DFT (PBEsol) gives the (110) facet of tetragonal VRuGa intermetallic [#107] (10.6 Å film) a density of states N(E) averaged over approximately E<sub>F</sub> ± 0.2 eV of 0.754 states/eV per atom. PET-OMAD-S (machine-learned potential) predicts that rhombohedral In<sub>4</sub>Al<sub>2</sub>P<sub>3</sub>As<sub>3</sub> [#146] has a Hill-averaged shear modulus G<sub>H</sub> of 29.30 GPa, an E<sub>VRH</sub> of 76.22 GPa, a single-crystal elastic constant C11 of 104.6 GPa, a single-crystal elastic constant C12 of 48.10 GPa, a single-crystal elastic constant C13 of 35.84 GPa and a single-crystal elastic constant C33 of 124.7 GPa. HSE06 hybrid DFT gives the (101) facet of tetragonal MgCu<sub>2</sub>Zn<sub>4</sub> intermetallic [#139] (7.7 Å film) a density of states N(E) averaged over approximately E<sub>F</sub> ± 0.2 eV of 0.300 states/eV per atom. HSE06 hybrid DFT predicts that hexagonal HfZrCTe [#186] has a density of states N(E) averaged over approximately E<sub>F</sub> ± 0.4 eV of 0.218 states/eV per atom. DFT-LDA gives the (11-20) facet of trigonal LaCuS<sub>2</sub> (lanthanum copper sulfide) [#156] (6.1 Å film) an ionization potential (IP) of 4.26 eV. MACE-MPA-0 (machine-learned potential) gives a neutral Sb antisite on the Ga site (SbGa) (site 1 of 3) in monoclinic In<sub>4</sub>Ga<sub>3</sub>Sb<sub>7</sub> (indium gallium antimonide) [#8] (42-atom cell, from the pure elements) a formation enthalpy of 0.88 eV. r²SCAN+rVV10 predicts that BaCuSnSb [Cmcm] (remark: doubtful: it includes the strain energy of another functional's geometry) has an E<sub>f</sub> of -0.60 eV/atom. SevenNet-l3i5 (machine-learned potential) predicts that cubic SrGeS<sub>3</sub> [#221] has a bulk modulus B of 62 GPa. GFN1-xTB (tight binding) gives a neutral Ge vacancy (VGe) (site 2 of 6) in triclinic Ge<sub>3</sub>Si [#2] (32-atom cell) a computed occupied-unoccupied gap of 0.000 eV. r²SCAN+SOC gives Pb substituting for Mo (14-fold site) in Mo4Cr3 [Cmmm] (1 in 16) a density of states N(E) averaged over approximately E<sub>F</sub> ± 0.4 eV of 0.865 states/eV per atom. PET-OMat-S (machine-learned potential) predicts that trigonal Ba<sub>3</sub>Mg<sub>5</sub>ZnSb<sub>6</sub> (barium magnesium zinc antimonide) [#157] has an E<sub>f</sub> of -0.71 eV/atom. BEEF-vdW gives a neutral native Sr interstitial (Sr<sub>i</sub>) in tetragonal Sr<sub>8</sub>Sb<sub>5</sub>S [#82] (28-atom cell, from the pure elements) (remark: doubtful: it includes the strain energy of another functional's geometry) a formation enthalpy of 0.42 eV.